When GdSn2 (Cmcm) is calculated with r2SCAN, the n(Gd 5d) per atom summed over filled states is 2.3, the occupied Gd 5d band center relative to the Fermi level is -2.05 eV, the n(Gd 4f) per atom summed over filled states is 7.0, the occupied Gd 4f band center relative to the Fermi level is -5.38 eV, the n(Sn 5s) per atom summed over filled states is 1.4 and the occupied Sn 5s band center relative to the Fermi level is -7.06 eV.
We ran r2SCAN on YRh4Ga2 (Pnma) and found that its n(Ga 4p) per atom summed over filled states is 2.1 and its occupied Ga 4p band center relative to the Fermi level is -3.38 eV.
We ran r2SCAN on SnZnZr6 (Pm-3) and found that its n(Sn 5p) per atom summed over filled states is 3.0 and its occupied Sn 5p band center relative to the Fermi level is -3.09 eV.
When CeCl6In2Rb (R3) is calculated with r2SCAN+U, the n(Rb 4p) per atom summed over filled states is 6.0, the Rb 4p-band center vs. VBM (occupied states) is -10.34 eV, the n(Ce 5d) per atom summed over filled states is 1.5, the n(Ce 4f) per atom summed over filled states is 1.2, the Ce 4f-band center vs. VBM (occupied states) is -0.20 eV and the n(In 5s) per atom summed over filled states is 1.9.
We ran r2SCAN+U on FrO8S2V (P-3) and found that its n(V 3d) per atom summed over filled states is 3.0, its V 3d-band center vs. VBM (occupied states) is -2.22 eV, its n(S 3p) per atom summed over filled states is 1.2, its S 3p-band center vs. VBM (occupied states) is -7.50 eV, its n(O 2p) per atom summed over filled states is 4.9 and its O 2p-band center vs. VBM (occupied states) is -4.23 eV.
When B4Ba3H12O3 (Cmc2_1) is calculated with r2SCAN, the n(Ba 5p) per atom summed over filled states is 5.9, the Ba 5p-band center vs. VBM (occupied states) is -10.99 eV, the n(H 1s) per atom summed over filled states is 1.0, the H 1s-band center vs. VBM (occupied states) is -3.46 eV, the n(B 2p) per atom summed over filled states is 2.4 and the B 2p-band center vs. VBM (occupied states) is -2.36 eV.
We ran r2SCAN+U+rVV10 on CrOF (Pmmn) and found that its n(Cr 3d) per atom summed over filled states is 4.0, its Cr 3d-band center vs. VBM (occupied states) is -2.61 eV, its n(O 2p) per atom summed over filled states is 5.0, its O 2p-band center vs. VBM (occupied states) is -4.06 eV, its n(F 2p) per atom summed over filled states is 5.6 and its F 2p-band center vs. VBM (occupied states) is -4.84 eV.
We ran r2SCAN on NbPd5 (Cmmm) and found that its n(Nb 4d) per atom summed over filled states is 3.9, its occupied Nb 4d band center relative to the Fermi level is -3.44 eV, its n(Pd 4d) per atom summed over filled states is 9.2 and its occupied Pd 4d band center relative to the Fermi level is -3.18 eV.
We ran r2SCAN on AlPd5Te (P4/mmm) and found that its n(Pd 4d) per atom summed over filled states is 9.3, its occupied Pd 4d band center relative to the Fermi level is -3.33 eV, its n(Al 3p) per atom summed over filled states is 1.9, its occupied Al 3p band center relative to the Fermi level is -4.27 eV, its n(Te 5s) per atom summed over filled states is 1.7 and its occupied Te 5s band center relative to the Fermi level is -13.02 eV.
When CrSi4V (P2) is calculated with r2SCAN, the n(V 3d) per atom summed over filled states is 4.3, the occupied V 3d band center relative to the Fermi level is -2.14 eV, the n(Cr 3d) per atom summed over filled states is 5.6, the occupied Cr 3d band center relative to the Fermi level is -2.28 eV, the n(Si 3p) per atom summed over filled states is 2.7 and the occupied Si 3p band center relative to the Fermi level is -5.11 eV.
When Ag2MgSbSe4 (I-4) is calculated with r2SCAN+rVV10, the n(Ag 4d) per atom summed over filled states is 9.8, the occupied Ag 4d band center relative to the Fermi level is -3.85 eV, the n(Sb 5s) per atom summed over filled states is 1.8, the occupied Sb 5s band center relative to the Fermi level is -9.78 eV, the n(Sb 5p) per atom summed over filled states is 2.5 and the n(Se 4p) per atom summed over filled states is 4.8.
When In6Sb2Zn (P-62m) is calculated with r2SCAN+rVV10, the n(Zn 3d) per atom summed over filled states is 9.9, the occupied Zn 3d band center relative to the Fermi level is -7.73 eV, the n(In 5s) per atom summed over filled states is 1.5, the occupied In 5s band center relative to the Fermi level is -4.47 eV, the n(In 5p) per atom summed over filled states is 1.7 and the occupied In 5p band center relative to the Fermi level is -3.93 eV.
We ran r2SCAN on Rb2CaPuO6 (Fm-3m) and found that its n(O 2p) per atom summed over filled states is 4.7 and its O 2p-band center vs. VBM (occupied states) is -1.72 eV.
When F4InSn (P-1) is calculated with r2SCAN, the n(In 5s) per atom summed over filled states is 1.7, the In 5s-band center vs. VBM (occupied states) is -1.70 eV, the n(In 5p) per atom summed over filled states is 0.6, the In 5p-band center vs. VBM (occupied states) is -3.33 eV, the n(Sn 5s) per atom summed over filled states is 1.2 and the Sn 5s-band center vs. VBM (occupied states) is -5.49 eV.
When B3Cd4GdO10 (Cm) is calculated with r2SCAN, the n(B 2p) per atom summed over filled states is 1.1, the B 2p-band center vs. VBM (occupied states) is -4.57 eV, the n(O 2p) per atom summed over filled states is 5.1 and the O 2p-band center vs. VBM (occupied states) is -2.79 eV.
We ran r2SCAN on GaRhTa (P6_3/mmc) and found that its n(Ta 5d) per atom summed over filled states is 3.9, its occupied Ta 5d band center relative to the Fermi level is -2.96 eV, its n(Rh 4d) per atom summed over filled states is 8.3, its occupied Rh 4d band center relative to the Fermi level is -3.31 eV, its n(Ga 4s) per atom summed over filled states is 1.1 and its occupied Ga 4s band center relative to the Fermi level is -8.02 eV.